crystal  symmetry  system  functional  remark  result
Cs2AgFeCl6  Fm-3m, cubic  (110) surface, thickness t = 7.1 Å  PBEsol  not the ground state  net moment 0.50 μB/atom
BaAuGa2  -  thin film exposing the (11-20) face, approximately 9 Å thick, indexed in the unit cell of the ordered structure  LDA  -  density of states within about 0.2 eV of the Fermi level 0.502 states/eV per atom